First-principles data

Formula & Symmetry & Method & Remark & Formation energy referenced to the P21/c phases of HfSe2 and TiSe2 [meV/atom] \\
\hline
Ti3HfSe8 & P1 & DFT-HSE06 & doubtful: it includes the strain energy of another functional's geometry & 10.17 \\